Simulation summary

Task: estimate the RPBE//rev-vdW-DF2 result for HCO adsorbed on the Ru(0001) surface precovered with 9.8 × 10^14 O atoms/cm² (surface cell area 1.02 nm²) (remark: the same calculation in rev-vdW-DF2 missed its lab check on clean surfaces).
Answer: formation energy relative to CH<sub>4</sub>(g), H<sub>2</sub>O(g) and H<sub>2</sub>(g) 2.56 eV

Q: What does rev-vdW-DF2 give for Al(MeCp)I adsorbed on Al-terminated D023-ZrAl3(110) (remark: this method missed its lab check; some starts fell apart, so it may be short-lived)?
A: The reaction energy to form it from solid aluminum and gaseous CH<sub>4</sub>, HI and H<sub>2</sub> is 3.49 eV.